Calculated properties

PbGeTe4 in I422, tetragonal (ε_biax = +1% in the (001) plane) was studied in hybrid DFT (HSE06) (remark: without LO-TO splitting), where its highest zone-center phonon equals 183 cm⁻¹.